Calculations on trigonal ordered GaP0.5As0.5 [P3m1] (in the unit cell of In2PAs) with PBE yield a softest optical mode frequency at q = 0 (negative if unstable) of 74.16 1/cm.

Calculations on trigonal Ni2Ru3 [P-3m1] with MACE-MPA-0 (machine-learned potential) yield a softest optical mode frequency at q = 0 (negative if unstable) of 62.96 1/cm.

Calculations on a sheet of TiSSe with PBE yield a softest optical mode frequency at q = 0 (negative if unstable) of 119.4 1/cm.

With PET-OMat-S+D3(BJ) (machine-learned potential), we obtain for rhombohedral ordered Sc0.5In0.5N [R-3m] (biaxially strained by +1.5% in the (0001) plane) a softest optical mode frequency at q = 0 (negative if unstable) of 141.2 1/cm.

With PET-OMat-S (machine-learned potential), we obtain for ZrRu6Ge3Si3 [P-6m2] a softest optical mode frequency at q = 0 (negative if unstable) of -161.8 1/cm.

With PET-OMat-S (machine-learned potential), we obtain for monoclinic VNb3TaN5 [Cm] a softest optical mode frequency at q = 0 (negative if unstable) of 135.3 1/cm.

Calculations on BaBrI [F-43m] with PBEsol yield a softest optical mode frequency at q = 0 (negative if unstable) of 79.29 1/cm.

Calculations on Mg4CdZnO6 [P2/m] (at 4 GPa) with PBEsol yield a softest optical mode frequency at q = 0 (negative if unstable) of 118.7 1/cm, a mean high-frequency relative permittivity of 3.884 and a n∞ (orientational average) of 1.971.

With SevenNet-l3i5 (machine-learned potential), we obtain for cubic PbSr2GeO6 [Fm-3m] a softest optical mode frequency at q = 0 (negative if unstable) of -179.9 1/cm.

Calculations on nitratine (NaNO3) with PBE+D3 yield a softest optical mode frequency at q = 0 (negative if unstable) of 55.14 1/cm.

With PBEsol, we obtain for orthorhombic BaBr2 [Pnma] (at 2 GPa) a softest optical mode frequency at q = 0 (negative if unstable) of 37.38 1/cm, a mean high-frequency relative permittivity of 4.025 and a n∞ (orientational average) of 2.006. As measured, BaBr2 (Pnma) at ambient pressure has a refractive index of 1.793 (at 589 nm).

With PET-OMat-S (machine-learned potential), we obtain for cubic FeScTe3 [Pm-3m] a softest optical mode frequency at q = 0 (negative if unstable) of -166.7 1/cm.

With r2SCAN+D3(BJ), we obtain for orthorhombic SnF2Br2 [Cmmm] (biaxially strained by +1.2% in the (010) plane) a softest optical mode frequency at q = 0 (negative if unstable) of 57.44 1/cm.

Calculations on cubic Li2Mg [Fd-3m] with PBE yield a softest optical mode frequency at q = 0 (negative if unstable) of 82.29 1/cm.

Calculations on SiGe7 [P-43m] (+1% biaxial strain in the (110) plane) with MACE-MPA-0 (machine-learned potential) yield a softest optical mode frequency at q = 0 (negative if unstable) of 80.71 1/cm.

Calculations on PbSrRu2O6 [Imm2] with SevenNet-0 (machine-learned potential) yield a softest optical mode frequency at q = 0 (negative if unstable) of 56.55 1/cm.

With PBE, we obtain for cubic ordered In0.75Ga0.25P [P-43m] (-3% [110] uniaxial strain, lateral dimensions fixed) a softest optical mode frequency at q = 0 (negative if unstable) of 62.80 1/cm.

Calculations on cubic PdNiSi [F-43m] with PW91 yield a softest optical mode frequency at q = 0 (negative if unstable) of 202.1 1/cm.

With revPBE, we obtain for NbNiSi [F-43m] a softest optical mode frequency at q = 0 (negative if unstable) of 248.3 1/cm.

Calculations on trigonal ordered Sn0.25Si0.75 [P3m1] (ε_[1-100] = +2.4%, uniaxial) with r²SCAN yield a softest optical mode frequency at q = 0 (negative if unstable) of 74.84 1/cm.

Calculations on rock-salt TiN (ε_[001] = +1.5%, uniaxial) with r²SCAN yield a softest optical mode frequency at q = 0 (negative if unstable) of 476.5 1/cm.

Calculations on tetragonal Ga2Sc2As3N [I4/mmm] with MACE-MPA-0 (machine-learned potential) yield a softest optical mode frequency at q = 0 (negative if unstable) of -145.7 1/cm.

Calculations on cubic Zn2NaKF6 [Fm-3m] with PBE yield a softest optical mode frequency at q = 0 (negative if unstable) of -101.8 1/cm.

With MACE-MPA-0 (machine-learned potential), we obtain for hexagonal ZnTe [P6422] a softest optical mode frequency at q = 0 (negative if unstable) of 45.05 1/cm.